Computed values

According to r²SCAN+rVV10, HgBeCrF<sub>4</sub> (space group P4<sub>2</sub>/mmc, No. 131) has a volume of 18 Å^3/atom.
According to r²SCAN+rVV10, TmVTeO<sub>6</sub> (space group P-42<sub>1</sub>m, No. 113) (remark: 4f moments left out) has a magnetization M of 0.0 μB/atom.
At the r²SCAN level, TaRuSn (space group F-43m) shows a magnetization M of 0.0 μB/atom.
According to r²SCAN, LaAuSn (space group P6<sub>3</sub>mc, No. 186) has a volume of 28 Å^3/atom.
At the r²SCAN+rVV10 level, LiAg<sub>5</sub>I<sub>6</sub> (space group P3m1, No. 156) shows a density of 5.65 g/cm³, an E<sub>hull</sub> (compound itself excluded from the hull) of 12 meV per atom and a crystal binding energy relative to isolated atoms of 2.62 eV/atom.
At the r²SCAN+rVV10 level, Cs<sub>2</sub>ZnMn<sub>2</sub>Te<sub>4</sub> (space group P4<sub>2</sub>/nnm, No. 134) shows a density of 5.10 g/cm³, an E<sub>hull</sub> (compound itself excluded from the hull) of 23 meV per atom and a crystal binding energy relative to isolated atoms of 3.14 eV/atom.
According to r²SCAN, K<sub>3</sub>MoReO<sub>8</sub> (space group R3m, No. 160) has a density of 3.93 g/cm³, an E<sub>hull</sub> (compound itself excluded from the hull) of 4 meV per atom and a crystal binding energy relative to isolated atoms of 5.13 eV/atom.
At the r²SCAN+rVV10 level, TiNBr (titanium nitride bromide) (space group Pca2<sub>1</sub>, No. 29) shows a density of 3.43 g/cm³, an E<sub>hull</sub> (compound itself excluded from the hull) of 156 meV per atom and a crystal binding energy relative to isolated atoms of 5.22 eV/atom.